Computed values

We ran r2SCANh on ordered In$_{0.75}$Ga$_{0.25}$N (P3m1) and found that its calculated widest gap near the Fermi level is 0.830 eV and its calculated gap between filled and empty levels is 0.830 eV. When Ti substituting for Nb (site 2 of 2) in LaYNb2O8 (C2) (1 in 4) is calculated with DFT (LDA) (remark: doubtful: the moment doesn't fit the electron count, so bands are partly filled on this k-mesh), the net spin moment of the cell is 0.841 μB and the largest spin moment on one atom is 0.107 μB. We ran r2SCAN+D3(BJ) on the α-strontium disilicide (001) surface (slab thickness = 9.8 Å) and found that its work function is 3.59 eV. When Si3Ge (P-4m2) is calculated with DFT-PBEsol, the elastic Debye temperature is 519.7 K. We ran DFT-r2SCAN on the v$_{Si}^{0}$ defect (site 1 of 4) in HfZr$_{2}$TiSi$_{4}$ (Pm) (periodic cell with 32 atoms) and found that its mean outward shift of the defect site's first shell of neighbours is -0.011 Å and its largest shift of a host atom is 0.118 Å. When a film, in (101) orientation, of Hf$_{2}$Ge (~8 Å thick, outermost Hf replaced by Zn) is calculated with DFT-PBE, the work function is 4.15 eV. When the β-AlGaO$_{3}$ (100) surface (slab thickness = 11.8 Å) is calculated with PET-MAD-S 1.6+D3(BJ) (machine-learned potential), the surface energy is 1.03 J/m2. When the v$_{Zr}^{0}$ defect in ordered Hf$_{0.5}$Zr$_{0.5}$Mo$_{2}$ (F$\bar{4}$3m) (24-site supercell, all Δμ = 0 relative to the elemental phases) is calculated with DFT-PBE (remark: doubtful: it includes the strain energy of another functional's geometry), the formation energy is 5.25 eV. We ran DFT-PBEsol on the (001) surface of PtCu4 (Immm) (13.0 Å film) and found that its density of states within about 0.2 eV of the Fermi level is 0.407 states/eV per atom. We ran DFT-HSE06 on an atomically thin sheet of Bi$_{2}$InSbS$_{2}$Te$_{4}$ (remark: doubtful) and found that its ionization energy is 5.62 eV. When the TiMo (100) surface (Cmmm) (slab thickness = 7.8 Å) is calculated with DFT-r2SCAN (remark: doubtful: it includes the strain energy of another functional's geometry), the surface energy is 2.60 J/m2. When the boron nitride (110) surface (F$\bar{4}$3m) (slab thickness = 10.2 Å) is calculated with rSCAN, the ionization energy is 6.95 eV. We ran WC on vanadium aluminum carbide MAX phase and found that its density of states within about 0.4 eV of the Fermi level is 0.552 states/eV per atom. When the (110) surface of OsRhAl2 (Fm-3m) (8.4 Å film) is calculated with PET-OMat-S (machine-learned potential), the surface energy is 2.18 J/m2. We ran DFT-PBEsol on a film, in (0001) orientation, of iron (~10 Å thick, outermost Fe replaced by Co) (remark: doubtful) and found that its mean distance to the nearest neighbour is 2.381 Å, its height between the outermost atoms is 7.712 Å and its distance from a replaced site to the nearest atom of the rest of the film is 2.379 Å. When the Nb$_{Y}^{0}$ defect (site 2 of 2) in Y$_{2}$TaNbO$_{8}$ (C2) (periodic cell with 24 atoms) is calculated with DFT-r2SCAN, the mean outward shift of the defect site's first shell of neighbours is -0.055 Å and the largest shift of a host atom is 0.072 Å.